Computed values

Within rev-vdW-DF2, the Al/Ni-terminated NiAl(110) surface with adsorbed Ni(CH3CH(CH3)NC(CH3)NC(CH3)CH3) is found to have a r_max(C–N), adsorbate-internal bonds of 1.54 Å and a Ni–N bond length in the adsorbate of 1.93 Å.
Within rev-vdW-DF2, Al(iPr-amd) adsorbed on Al-terminated θ-CuAl2(001) (iPr-amd: N,N'-diisopropylacetamidinate) is found to have a r_max(C–N), adsorbate-internal bonds of 1.53 Å.
Al(iPr-amd)(CH3)2 adsorbed on Al/Co-terminated CoAl(110) (iPr-amd: N,N'-diisopropylacetamidinate) was studied in rev-vdW-DF2, where its r_max(C–N), adsorbate-internal bonds equals 1.52 Å and its Al–N bond length in the adsorbate equals 2.17 Å.
Ti(cyclo[CCHCHCHCH])(N(CH3)2)3 adsorbed on Si-terminated TiSi(210) (axes b < c < a) was studied in rev-vdW-DF2, where its r_max(C–N), adsorbate-internal bonds equals 1.48 Å, its Ti–C bond length in the adsorbate equals 2.27 Å and its maximum C-C bond length within the adsorbate equals 1.46 Å.
Within rev-vdW-DF2, CH3NCHC(CH2)O* on the Ni-terminated δ-Ni2Si(100) surface (axes b < a < c) is found to have a r_max(C–N), adsorbate-internal bonds of 1.48 Å.
Within rev-vdW-DF2, Ni(dmap) adsorbed on Si-terminated NiSi2(111) (dmap: 1-dimethylamino-2-propoxide) is found to have a r_max(C–N), adsorbate-internal bonds of 1.49 Å.